First-principles data

Q: What does r2SCAN+rVV10 give for initially clean Cu(110) after adsorption of 2.8 N atoms per nm² (0.72 nm² cell) (remark: this method missed its lab check on level shifts)?
A: The vacuum level relative to the Fermi level is 4.63 eV and the work function change upon surface modification is 0.08 eV.